Simulation summary

Q: What does transition-state theory on rev-vdW-DF2//r2SCAN+rVV10 give for tetrakis(dimethylamido)hafnium adsorbed on a full inhibitor layer of acetic acid (bound by AcOH + OH* → C2H3O2* + H2O; 0.7 per nm²) on methyl-functionalized amorphous SiO2 (model of SiOCH) with 2.8 Si-CH3/nm² and 1.4 OH/nm² (in-plane cell area 1.45 nm²) (remark: not checked against measurements; one patch of a glass that a learned potential made; the slab may have a lower form; with estimated vibrations)?
A: The common logarithm of k_des in s⁻¹ for the molecularly adsorbed species leaving intact at 150 °C is 11.9.

Q: What does B2GP-PLYP-D3(BJ)//ωB97X-D3(BJ) give for gaseous Hf(NMe2) (name: (dimethylamido)hafnium) (remark: not checked against measurements; spin-contaminated)?
A: The IP_vert is 5.98 eV.

Q: What does r2SCAN+rVV10 give for a shorted capacitor of polar (Pca21) HfO2 (001) between Si-ended MoSi2(001) electrodes (8 cation planes thick, tetragonal MoSi2 strained to fit the film, abrupt single-domain model, polarization counted from cubic fluorite) (remark: the same calculation in HSE06 missed its lab check)?
A: The electron barrier height for polarization directed away from the interface is 1.91 eV, the electron Schottky barrier height with polarization pointing toward the interface is 2.59 eV, the depth of the valence-band maximum below the electrode Fermi level (P away from the interface) is 3.12 eV and the p-type SBH (polarization into the interface) is 2.44 eV.

Q: What does B2GP-PLYP-D3(BJ)//ωB97X-D3(BJ) give for the gas-phase electron-impact dissociative ionization e + Rh(CO)2(NO) → Rh(CO)2⁺ + NO + 2e (remark: not checked against measurements; a ground state's spin is unsure)?
A: The minimum energy thermochemically required for the reaction at 0 K is 10.18 eV.

Task: estimate the r2SCAN meta-GGA result for a Ga atom (bonded to 4 O; 3.36 Å from the defect) at an O vacancy holding two H (charge +2; as one H on metal and a hydroxyl; the missing O was bonded to 2 Ga and 1 Zn; nearest metals Ga at 1.8 Å, Zn at 2.0 Å, Ga at 2.7 Å, Zn at 3.1 Å and Zn at 3.6 Å) in low-density non-crystalline InGaZnO4 (mass density 5.24 g/cm³) (remark: such values missed their lab check; a learned potential made the glass; the sign means little, as η is near 1).
Answer: C_Q(⁷¹Ga) 18.5 MHz and EFG asymmetry parameter η 0.95

Task: estimate the rev-vdW-DF2//r2SCAN+rVV10 result for the etch step HCl(g) → Cl (on 3 Re) + H (on 3 Re) (HCl breaking its H-Cl bond) on clean Re(0001) (1.05 nm² slab cell) (remark: not checked against measurements; the saddle may be that of another motion).
Answer: ΔE‡ relative to the adsorbed state 0.01 eV, transition state energy with respect to the separated reactants -0.30 eV, reverse activation barrier, E_a,rev 1.97 eV and largest cumulative energy rise between any state and a later one on the reaction pathway 0.01 eV

Q: What does DFT (PBEsol) give for half-Heusler SnAuMg (crystal structure from r2SCAN)?
A: The ρλ at constant λ is 12.1 ×10⁻¹⁶ Ω m².

Q: What does r2SCAN meta-GGA give for oxygen vacancy near the a-SiO2/a-InGaZnO4 interface (model 2) (5.4 Å into the amorphous SiO2 from interface 1, total charge 0, reaction: Si-Si + H2S → Si-SH + H-Si) (remark: one path at one site in one model; an end point may not be fully relaxed; more than one step, with one saddle converged; not checked against measurements)?
A: The saddle-point energy relative to the neutral site and H2S at infinite separation is 2.16 eV.

Q: What does r2SCAN meta-GGA give for a Ga atom (bonded to 4 O; 2.72 Å from the defect) at interstitial H (charge +1; as a hydroxyl; nearest metals Zn at 2.5 Å, Zn at 2.6 Å, Ga at 2.7 Å, In at 2.7 Å and In at 2.9 Å) in amorphous mixed oxide of indium, gallium and zinc in the atomic proportions 2:2:1 (remark: not checked against measurements; a learned potential made the glass; without the cell's charged background, about 0.2 eV higher per unit of positive charge; with the core hole its sign may differ)?
A: The initial-state chemical shift of the Ga 1s binding energy from its mean in the defect-free film is 0.02 eV and the change in the atom's initial-state Ga 1s binding energy on introducing the defect is 0.13 eV.

Task: estimate the ωB97M-V/SMD//B3LYP-D4 with no outer waters result for [GeF3(OH)3]²⁻(aq) (singlet octahedral complex).
Answer: lowest Ge–F Wiberg bond index 0.45, WBI_max(Ge–F) 0.47, lowest Ge–OH WBI 0.58 and largest Ge–hydroxide Wiberg bond order 0.61

Q: What does DFT (PBEsol) give for polar orthorhombic (Pca21) ZrO2 with Gd on 6.25% of the cation sites, Ce on 3.12% of the cation sites and compensating vacancies on 1.56% of the O sites (stress-free, one quasi-random Zr29Gd2CeO63 cell, uniform polarization reversal with the polar and spacer layers swapping roles) (remark: the same calculation in r2SCAN+rVV10 missed its lab check; real films switch at far lower fields)?
A: The intrinsic coercive field for forward switching, from the steepest slope of the energy path is 6.7 MV/cm and the intrinsic switching field from the maximum slope of the energy path, backward is 4.0 MV/cm.

Q: What does transition-state theory on r2SCAN+rVV10 give for the reaction O-H* + HfCp(NMe2)3 → O-Hf(C5H5)(NMe2)2* + HNMe2 (HfCp(NMe2)3 = (cyclopentadienyl)tris(dimethylamido)hafnium) at a full inhibitor layer of ethanol (bound by EtOH + OH* → C2H5O* + H2O; 5.9 per nm²) on a-HfO2 slab with 6.7 surface OH per nm² (1.19 nm² periodic slab, gas held at 10 Pa) (remark: not checked against measurements; a surface atom is drawn up, over an unknown barrier; an unconfirmed saddle; one patch of a glass that a learned potential made; with estimated vibrations)?
A: The Arrhenius activation energy of the surface reaction starting from the adsorbed state at 250 °C is 2.38 eV, the log10(A / s⁻¹) for the reaction from the adsorbed state at 250 °C is 8.1, the log10 of the surface reaction rate constant relative to the adsorbed state, k in s⁻¹, T = 250 °C is -14.8, the log10 of the rate constant of the reverse reaction in s⁻¹ at 250 °C is 9.3 and the log10 of the reaction probability per impingement at T = 250 °C is -27.5.

Q: What does transition-state theory on HSE06-D3(BJ)//r2SCAN+rVV10 give for the reaction SiMe2(NMe2)2 → SiC6H18N2(H)* (in which the surface's O-H bond parts, with what it took from the surface in brackets; SiMe2(NMe2)2 = bis(dimethylamino)dimethylsilane) on amorphous MoO3 with 4.1 OH/nm² (model of the native oxide on Mo) (1.46 nm² periodic slab, gas held at 10 Pa) (remark: r2SCAN+rVV10 missed its lab check on sticking probabilities; an electron probably moves on adsorption; no saddle was found; one patch of a glass that a learned potential made; the adsorbed molecule is an ion)?
A: The log10 of the gross forward rate per site in s⁻¹ at 250 °C, not corrected for the reverse reaction is 4.3.

Task: estimate the r2SCAN+rVV10 result for the reaction Si-N + HF → Si-F + H-N of one molecule with one Si-N bond in hydrogenated amorphous silicon nitride (a-SiN:H, 20 at.% H, Si44N62H26 supercell) (for one representative 1.76 Å Si–N bond, attacked Si coordinated by 4 N, leaving N by 3 Si, at 120° and 122° to the breaking bond) (remark: the glass is a bond-switching model; the highest of 2 saddles; the attacked bond doesn't fully break; a higher saddle may lie on the way).
Answer: calculated E_LUMO − E_HOMO at Γ for the TS cell 4.30 eV

Task: estimate the PBE0-D3(BJ)//ωB97X-D3(BJ) result for the gas-phase dissociative electron attachment e⁻ + CuCp(CNMe) → Cu(CNMe)⁻ (as loosely held pieces) + Cp (CNMe: methyl isocyanide) (remark: not checked against measurements).
Answer: minimum energy thermochemically required for the reaction at 0 K 2.86 eV

Q: What does ωB97M-V/SMD//B3LYP-D4 give for the aqueous cleavage of the Si-N bond of Si(OH)3-NHSiH3 (a cluster model of silicon nitride) by HO2⁻ (keeping its O-O bond) (with 3 extra explicit water molecules and 1 M etchant, via an associative route) (remark: this method missed its lab check; the change with temperature is unreliable; ωB97M-V's Si-N barriers are far below those from measured etch rates)?
A: The ΔG‡ at 80 °C (maximum rise in G from the reactants or any prior minimum) is 53.9 kJ mol⁻¹ and the per-bond log10 TST rate (rate in s⁻¹) for 1 M etchant at T = 80 °C is 4.9.

Q: What does rev-vdW-DF2 give for the reaction Al(CH2CHCH2)(N(CH3)2)2* → Al(CH2CHCH2)(N(CH3)2)* + N(CH3)2* on Al/Co-terminated CoAl(110) (remark: this method missed its lab check; the program warned about an electronic state)?
A: The intrinsic activation energy of the surface step, from the adsorbed reactant is 0.56 eV.

Task: estimate the r2SCAN+rVV10 result for Ca and Ti co-doped wurtzite GaN (16.7% and 16.7% of cation sites, respectively) ((0001) film, 0% biaxial strain, one Ga32Ca8Ti8N48 SQS, single-domain) (remark: not checked against measurements).
Answer: piezoelectric stress coefficient e33 1.16 C/m2, piezoelectric stress coefficient e31 -0.47 C/m2, piezoelectric stress coefficient e15 -0.27 C/m2 and e31,f -1.00 C/m2

Task: estimate the PBEsol ΔSCF on r2SCAN+rVV10 geometries result for a C atom (bonded to 3 H and S) of intact adsorbed MeSO3H on amorphous Al2O3 surface with OH at an areal density of 7.2 nm⁻² (adsorbed at an areal density of 0.90/nm²) (remark: not checked against measurements; one small patch, and a learned potential made the glass; the surface is metastable, as it has a lower form; at best metastable, as a reacted form is lower).
Answer: C 1s BE shift relative to C coordinated to 3 H and one S in methanesulfonic acid (MSA) vapor -1.06 eV

Task: estimate the ωB97M-V//ωB97X-D3(BJ) result for the gas-phase dissociation AsH2Me → AsH2 + CH3 (remark: not checked against measurements).
Answer: bond dissociation energy at 0 K 2.64 eV

Task: estimate the HSE06//r2SCAN+rVV10 result for the reaction HF(g) → HF(surface, split or whole) on TiO2(110) (rutile, initially clean) + 1.7 HF(ads) per nm² (1.15 nm² slab cell) (remark: not checked against measurements; a rebuilt layer, which a real surface needn't reach; sensitive to the slab's thickness).
Answer: integral reaction energy at this coverage, averaged from zero coverage -1.40 eV and avg. reaction energy, initial coverage 0.9 nm⁻², final coverage as stated -1.33 eV

Q: What does DFT-LDA give for layered hexagonal AlN doped with 33.3 cat% Lu, held flat (wz (0001) in-plane lattice, ε_∥ = 0%, 1 SQS, Al32Lu16N48) (remark: not checked against measurements)?
A: The ΔE relative to the wurtzite film is 283.3 meV per formula unit.

Q: What does r2SCAN meta-GGA give for Co at the Σ13 (510)[001] STGB in fcc Cu (on a Cu site at a distance of 3.1 Å from the grain boundary plane, 1 solute atom per 0.98 nm² of boundary) (remark: this method missed its lab check)?
A: The segregation energy from substitutional solution in bulk copper (negative when the solute is bound) is 0.01 eV.

Q: What does optB88-vdW//r2SCAN+rVV10 give for the reaction Hf(NMe2)4 → Hf(NMe2)3* + NMe2* (Hf(NMe2)4 = tetrakis(dimethylamido)hafnium) at a full inhibitor layer of acetylacetone (enol) (bound by Hacac → C5H7O2* + ½ H2; 2.5 per nm²) on clean Ru(0001) (in-plane cell area 1.57 nm²) (remark: not checked against measurements; from a constrained structure, not a true saddle; the inhibitors move aside, over an unknown barrier)?
A: The E_TS relative to the separated reactants is 0.48 eV, the ΔE‡ (from the adsorbed state) is 1.65 eV and the shift of the transition-state energy by the inhibitor, inhibited less uninhibited surface, each at its best site is 3.04 eV.